ωB97M-V/SMD//B3LYP-D4 run on Si-F bond cleavage in Si(SiH3)3-F (cluster model of halogen-etched Si) by aqueous OH⁻, 3 further explicit waters, etchant at 1 mol/L, associative path (remark: this method missed its lab check; in ωB97M-V/SMD it lies below a neighboring minimum, so is no barrier from that side) finished: activation free energy ΔG‡ from the isolated reactants to TS1 at 25 °C (H transfer with formation of the Si-O bond) = 16.0 kJ/mol
r²SCAN-D4/SMD//B3LYP-D4 run on aqueous cleavage of the Si-O bond of Si(OH)3-OB(OH)3⁻ (a cluster model of borosilicate glass) by water, 3 further explicit waters, in pure water, associative path (remark: this method missed its lab check; in ωB97M-V/SMD it lies below a neighboring minimum, so is no barrier from that side) finished: activation free energy ΔG‡ from the isolated reactants to TS1 at 25 °C (H transfer with formation of the Si-O bond) = 53.8 kJ/mol
ωB97M-V/C-PCM//B3LYP-D4 run on aqueous cleavage of the Si-O bond of SiF3-OSi(CH3)3 (a cluster model of a silylated oxide or low-k film) by acid hydrolysis with H3O⁺, 3 further explicit waters, etchant at 1 mol/L, associative path (remark: this method missed its lab check; no saddle was found, so a constrained structure stands in for it) finished: Gibbs free energy of the first transition state (Si-O bond formation) relative to the separated reactants at 25 °C = 77.6 kJ/mol
ωB97M-V/C-PCM//B3LYP-D4 run on cleavage of the Ge–Si bond by aqueous OH⁻ in the Ge(SiH3)3-SiH3 cluster model of SiGe, 3 further explicit waters, etchant at 1 mol/L, direct path with no adduct (remark: this method missed its lab check; in ωB97M-V/SMD it lies below a neighboring minimum, so is no barrier from that side) finished: ΔG(TS1) vs. separated reactants (Ge-O forms, Ge-Si breaks, 25 °C) = 129.2 kJ/mol
LC-ωPBE-D3(BJ)/SMD//B3LYP-D4 run on aqueous oxidation of the Si-Si bond of SiH(GeH3)(SiH3)-SiH3 (a cluster model of SiGe) by HO2⁻, 3 further explicit waters, etchant at 1 mol/L, multistep oxidation (remark: this method missed its lab check; the vibrations don't confirm a saddle) finished: Gibbs free energy of the first transition state (Si-O bond formation) relative to the separated reactants at 25 °C = 39.2 kJ/mol
ωB97M-V/C-PCM//B3LYP-D4 run on HF-promoted aqueous Si–F hydrolysis in SiH2(SiH3)–F (a model cluster for Si after halogen etching), 3 further explicit waters, etchant at 1 mol/L, associative path (remark: this method missed its lab check; no saddle was found, so a constrained structure stands in for it) finished: Gibbs free energy of the first transition state (Si-O bond formation) relative to the separated reactants at 25 °C = 44.5 kJ/mol
LC-ωPBE-D3(BJ)/SMD//B3LYP-D4 run on wet-etch step in which HF and H3O⁺ in water jointly break the Mo-O bond of the MoO3 cluster model MoO2(OH)-OMoO2OH, 3 further explicit waters, etchant at 1 mol/L, its parts already together, a path on which the metal first binds the new group (remark: this method missed its lab check; in ωB97M-V/SMD it lies below a neighboring minimum, so is no barrier from that side; includes the metal's uptake of water; the metal may hold too few waters; forms with a further bridge, which can be much lower, were left out) finished: activation free energy ΔG‡ from the isolated reactants to TS1 at 25 °C (H transfer with formation of the Mo-F bond) = 26.8 kJ/mol, relative Gibbs energy of TS3 (Mo-O scission, 25 °C, separated reactants = 0) = 27.6 kJ/mol
PBE0-D3(BJ)/SMD//B3LYP-D4 run on Ge–F bond cleavage in [GeF4–F]⁻ via acid hydrolysis with aqueous H3O⁺, 3 further explicit waters, etchant at 1 mol/L, associative path (remark: this method missed its lab check; a structure keeps a stray imaginary mode) finished: Gibbs free energy of the first transition state (Ge-O bond formation) relative to the separated reactants at 25 °C = 33.0 kJ/mol
PBE0-D3(BJ)/SMD//B3LYP-D4 run on cleavage of the Ge-H bond in GeH(GeH3)2-H (Ge cluster model) by aqueous OH⁻, no further explicit waters, etchant at 1 mol/L, direct path with no adduct (remark: this method missed its lab check; no saddle was found, so a constrained structure stands in for it; with so few waters the separated reactants lie too high, so the etchant seems too reactive) finished: ΔG(TS1) vs. separated reactants (Ge-O forms, Ge-H breaks, 25 °C) = 82.9 kJ/mol
ωB97M-V/SMD//B3LYP-D4 run on aqueous cleavage of the Si-N bond of SiF3-NHSiH3 (a cluster model of silicon nitride) by water (helped by acetic acid), 3 further explicit waters, etchant at 1 mol/L, associative path (remark: this method missed its lab check; no saddle was found, so a constrained structure stands in for it) finished: Gibbs free energy of the first transition state (Si-O bond formation) relative to the separated reactants at 25 °C = 24.7 kJ/mol, Gibbs free energy of the fourth transition state (Si-N bond cleavage) relative to the separated reactants at 25 °C = -2.8 kJ/mol
PBE0-D3(BJ)/SMD//B3LYP-D4 run on splitting of SiF3–CH3 (a cluster mimicking low-k organosilica) at the Si–C bond by F⁻ in water, 1 further explicit water, etchant at 1 mol/L, associative path (remark: this method missed its lab check; no saddle was found, so a constrained structure stands in for it; in ωB97M-V/SMD it lies below a neighboring minimum, so is no barrier from that side; with so few waters the separated reactants lie too high, so the etchant seems too reactive) finished: Gibbs free energy of the first transition state (Si-F bond formation) relative to the separated reactants at 25 °C = 28.4 kJ/mol
PBE0-D3(BJ)/SMD//B3LYP-D4 run on the aqueous cleavage of the Si-Si bond of Si(OH)-Si across the dimer of a nine-atom cage cut from Si(100) and capped with H (a cluster model of silicon) by HF, 3 further explicit waters, etchant at 1 mol/L, associative path (remark: this method missed its lab check; in ωB97M-V/SMD it lies below a neighboring minimum, so is no barrier from that side) finished: first transition-state Gibbs energy referenced to infinitely separated reactants (silicon–fluorine bond formation and 2 hydrogen transfers, 25 °C) = 51.7 kJ/mol
LC-ωPBE-D3(BJ)/SMD//B3LYP-D4 run on acidic hydrolysis of SiH3-Br with H3O⁺ in aqueous solution (Si–Br bond scission), 3 further explicit waters, etchant at 1 mol/L, associative path (remark: this method missed its lab check; no saddle was found, so a constrained structure stands in for it; probably too high, as the hydronium must stay beside the bond) finished: Gibbs free energy of the first transition state (Si-O bond formation) relative to the separated reactants at 25 °C = 54.0 kJ/mol
ωB97M-V/SMD//B3LYP-D4 run on aqueous-phase Si–O bond cleavage by H2O in a Si(CH3)2(OH)-OSiH3 cluster model of low-k organosilicate glass, 3 further explicit waters, in pure water, associative path (remark: this method missed its lab check; in ωB97M-V/SMD it lies below a neighboring minimum, so is no barrier from that side) finished: first transition-state Gibbs energy referenced to infinitely separated reactants (silicon–oxygen bond formation and 2 hydrogen transfers, 25 °C) = 119.3 kJ/mol, relative Gibbs energy of TS2 at 25 °C (Si-O cleavage and 2 H transfers, separated reactants set to zero) = 127.9 kJ/mol
LC-ωPBE-D3(BJ)/SMD//B3LYP-D4 run on the aqueous cleavage of the Si-N bond of SiF3-N(SiH3)2 (a cluster model of silicon nitride) by H2SO4, 3 further explicit waters, etchant at 1 mol/L, its parts already together, associative path (remark: this method missed its lab check; no saddle was found, so a constrained structure stands in for it) finished: Gibbs free energy of the first transition state (Si-O bond formation) relative to the separated reactants at 25 °C = 52.4 kJ/mol
r²SCAN-D4/SMD//B3LYP-D4 run on aqueous cleavage of the Si-O bond of C8H24O4Si4 (SMILES C[Si]1(C)O[Si](C)(C)O[Si:1](C)(C)[O:2][Si](C)(C)O1, between its mapped atoms) by acid hydrolysis with H3O⁺, 3 further explicit waters, etchant at 1 mol/L, associative path (remark: this method missed its lab check; a structure keeps a stray imaginary mode; probably too high, as the hydronium must stay beside the bond) finished: activation free energy ΔG‡ from the isolated reactants to TS1 at 25 °C (H transfer with formation of the Si-O bond) = 97.3 kJ/mol